{"formula": "B2 TiRu", "xc": "v2-sregTM", "theoretical bandgap [eV]": 0.00, "measured": "band gap 0 eV (B2, a metal, no gap)"}
{"formula": "rhombohedral Li2CdSnBr6", "sg": "R3", "case": "biaxially strained by -1.5% in the (10-10) plane", "xc": "MACE-MPA-0 (machine-learned potential)", "lowest zone-centre optic mode frequency (negative when imaginary) [cm-1]": 45.27}
{"formula": "3R-molybdenum diselenide", "case": "biaxially strained by -1.2% in the (0001) plane", "xc": "r2SCAN+D3(BJ)", "atomic volume [Å³ per atom]": 20.1}
{"formula": "CuCd2", "sg": "Fm-3m", "xc": "r2SCAN+SOC", "density of states within about 0.4 eV of the Fermi energy [states/eV per atom]": 0.377}
{"formula": "trigonal TaNb5S6", "sg": "P-31m", "xc": "rSCAN", "remark": "doubtful: it includes the strain energy of another functional's geometry", "mixing enthalpy with respect to P63/mmc NbS and P63/mmc TaS [meV/atom]": -0.310}
{"formula": "tetragonal CaAuAg3", "sg": "I4mm", "xc": "HSE06", "theoretical bandgap [eV]": 0.00}
{"formula": "trigonal ScGa3N3As", "sg": "P3m1", "xc": "LDA", "theoretical bandgap [eV]": 0.00}
{"formula": "trigonal CdZn5S4Te2", "sg": "P3m1", "xc": "SCAN", "m_e* [mₑ]": 0.15}
{"formula": "Au2NiIn", "sg": "I4/mmm", "case": "on the lattice of Au2AgIn", "xc": "PBEsol", "magnetic moment [Bohr magnetons per atom]": 0.00}
{"formula": "Fr5CuO2Po", "sg": "P4/mmm", "case": "+1% uniaxial strain along [110]", "xc": "PBEsol", "atomic volume [Å³ per atom]": 39.1}
{"formula": "HfZr2N", "sg": "C2", "case": "+1% uniaxial strain along [100], other dimensions held", "xc": "HSE06", "theoretical bandgap [eV]": 0.00}
{"formula": "trigonal HfNbS2Te2", "sg": "P3m1", "xc": "r2SCAN+rVV10", "atomic volume [Å³ per atom]": 25.2}
{"formula": "tetragonal V8Rh", "sg": "I4/mmm", "case": "uniaxial strain ε = +1.2% along [001]", "xc": "r2SCAN+SOC", "theoretical bandgap [eV]": 0.00}
{"formula": "tetragonal lithium tetraselenophosphate (Li3PSe4)", "sg": "I-42m", "xc": "LDA+U", "Debye temperature derived from elastic moduli [K]": 192.8}
{"formula": "orthorhombic Rh5Sn3", "sg": "Cmmm", "xc": "PBEsol", "K_0 [GPa]": 199}
{"formula": "orthorhombic BaSnZnSb2", "sg": "Cmc21", "xc": "PBEsol", "atomic volume [Å³ per atom]": 30.0}